tetragonal Y$_2$Sc$_2$BiP (I4mm, tetragonal)
functional: DFT-r2SCAN
Y 4d PDOS per atom integrated over occupied states: 2.2
band center ε_4d − E$_F$ of occupied Y states: -1.87 eV
Sc 3d PDOS per atom integrated over occupied states: 1.9
band center ε_3d − E$_F$ of occupied Sc states: -1.44 eV
Bi 6s PDOS per atom integrated over occupied states: 1.6
band center ε_6s − E$_F$ of occupied Bi states: -11.58 eV

tetragonal V$_5$CrMn$_4$ (P4/mmm, tetragonal)
functional: DFT-r2SCAN
density of states at the Fermi level: 0.43 per eV per atom

monoclinic C$_{16}$H$_{14}$CaN$_2$O$_4$ (C2/c, monoclinic)
functional: r²SCAN + spin-orbit coupling
spin splitting ΔE$_{VB}$: 0.00 meV
spin-splitting parameter α of the valence band: 0.00 eV Å
conduction band spin-splitting energy: 0.00 meV
conduction band spin splitting parameter α$_c$: 0.00 eV Å

tetragonal Mn$_4$FeNi$_{15}$ (P4/mmm, tetragonal)
functional: DFT-r2SCAN
average Bader volume of Mn: 10.0 Å³
average Bader volume of Fe: 10.1 Å³
average Bader volume of Ni: 11.5 Å³

tetragonal Ca$_6$MgZn (I4/mmm, tetragonal)
functional: DFT-r2SCAN
optical dielectric constant (real part, 633 nm): -7.7
ε″(633 nm): 4.1

tetragonal Ba$_3$CaZn$_4$ (P4/mmm, tetragonal)
functional: DFT-r2SCAN
optical dielectric constant (real part, 633 nm): -4.8
ε″(633 nm): 11

cubic AuAl$_7$ (Fm$\bar{3}$m, cubic)
functional: DFT-r2SCAN
density of states at the Fermi energy including spin-orbit interaction: 0.28 per eV per atom

monoclinic K$_3$Ra$_2$AmO$_6$ (C2/m, monoclinic)
functional: DFT-r2SCAN
radium electric field gradient (V$_{zz}$): 43.5 ×10²¹ V/m²
η of the EFG at Ra: 0.21

trigonal CaCuMgF$_6$ (P$\bar{3}$1c, trigonal)
functional: DFT-r2SCAN
magnetic polarization J: 0.10 T

monoclinic Y$_6$IrSe$_5$ (C2/m, monoclinic)
functional: DFT-r2SCAN
nearest-neighbour Y–Ir distance: 2.71 Å
nearest-neighbour Y–Se distance: 2.92 Å

trigonal CsKZn$_2$Sb$_2$ (P$\bar{3}$m1, trigonal)
functional: r²SCAN+rVV10
CBM effective mass: 0.46 m_0

Cu2CdSiTeSe3 (Cm)
functional: DFT-r2SCAN
energy spacing of the two uppermost valence bands: 0.01 eV

orthorhombic platinum(II) sulfate (PtSO$_4$) (I222, orthorhombic)
functional: r²SCAN+rVV10
convex hull distance ΔE$_{hull}$: 111 meV atom⁻¹
energy of cohesion: 4.33 eV/atom
volumetric mass density: 6.06 g/cm3
formation energy with SOC: -0.892 eV/atom

Sr3Ca4Mg (P4/mmm)
functional: DFT-r2SCAN
R(450 nm): 59 %
R(550 nm): 75 %
R(633 nm): 77 %
R(650 nm): 77 %

monoclinic RuBiAs (P2$_1$/c, monoclinic)
functional: DFT-r2SCAN
bare Drude plasma energy: 2.55 eV
minimum principal-axis bare plasma energy ħω_p,min: 2.06 eV
lowest bulk plasmon energy: 18.70 eV
solar absorptance of an opaque sample: 48 %
luminous transmittance of a 10 nm thick film: 23 %
spectral width of the hyperbolic regime: 0.00 eV

tetragonal Nb$_{14}$MoIn (P4/mmm, tetragonal)
functional: DFT-r2SCAN
heat of formation: -0.02 eV/atom

orthorhombic Sr$_3$AuZn (Pmmn, orthorhombic)
functional: DFT-r2SCAN
volumetric mass density: 4.81 g/cm3

orthorhombic RbLa$_2$CuS$_4$ (Cmcm, orthorhombic)
functional: r²SCAN+rVV10
nearest-neighbour Cu–S distance: 2.33 Å
nearest-neighbour La–S distance: 2.80 Å
nearest-neighbour Rb–S distance: 3.32 Å

hexagonal Sc$_2$HfZn$_6$ (P6/mmm, hexagonal)
functional: DFT-r2SCAN
scandium electric field gradient (V$_{zz}$): -2.54 ×10²¹ V/m²
η of the EFG at Sc: 0.00
Sc quadrupolar coupling magnitude: 13.5 MHz
highest-frequency Sc NQR line: 2.90 MHz
hafnium electric field gradient (V$_{zz}$): -24.4 ×10²¹ V/m²
η of the EFG at Hf: 0.00

hexagonal ThNi$_2$Al$_3$ (P6/mmm, hexagonal)
functional: DFT-r2SCAN
CIE L*: 78
a*: 1
CIE 1976 b* coordinate: 9
chroma (C*$_{ab}$): 9

tetragonal SrTi$_2$Sb$_2$O (P4/mmm, tetragonal)
functional: DFT-r2SCAN
Ti 3d PDOS per atom integrated over occupied states: 2.7
band center ε_3d − E$_F$ of occupied Ti states: -2.43 eV
Sb 5s PDOS per atom integrated over occupied states: 1.7
band center ε_5s − E$_F$ of occupied Sb states: -9.50 eV
Sb 5p PDOS per atom integrated over occupied states: 4.2
band center ε_5p − E$_F$ of occupied Sb states: -2.59 eV

hexagonal La$_5$Ir$_{19}$P$_{12}$ (P$\bar{6}$2m, hexagonal)
functional: DFT-r2SCAN
cell volume per atom: 15.8 Å³ per atom

orthorhombic BaEuSn (Pnma, orthorhombic)
functional: DFT-r2SCAN
maximum spin moment within an atomic sphere: 6.95 Bohr magnetons
average spin splitting in the highest 1 eV of occupied states: 0.004 eV
mean spin splitting ⟨ΔE$_s$⟩ of the empty bands (lowest 1 eV): 0.028 eV
energy of the most stable non-altermagnetic spin configuration with respect to the most stable altermagnetic one: 2.4 meV per magnetic atom

monoclinic cesium hydrogen selenide (CsSeH) (P2$_1$/m, monoclinic)
functional: r²SCAN+rVV10
convex hull distance ΔE$_{hull}$: 23 meV atom⁻¹
energy of cohesion: 2.81 eV/atom
volumetric mass density: 4.16 g/cm3